Calculated properties

At the PBE-D4 level, Si-doped AlPO4 (ATO framework) with a charge-compensating proton shows a binding energy Eb of adsorbed NH3 of 125 kJ/mol, a binding energy Eb of adsorbed H2O of 78.5 kJ/mol, a binding energy Eb of adsorbed PH3 of 68.4 kJ/mol and a PLD of 4.5 Å.